RPBE ΔSCF on r2SCAN+rVV10 geometries predicts that a surface Ru atom (bonded to 6 Al and 4 Ru, and to N and Al of the adsorbate; 0.2 Å above the adsorbate-free surface's top heavy atom; one of 2 alike) beside intact adsorbed Al(NMe2)3 on clean RuAl(110) surface (coverage 1.00 per nm²) (remark: its lab check passed, but had no case like this) has a ΔE_B(Ru 3d5/2) relative to the substrate line of 0.26 eV.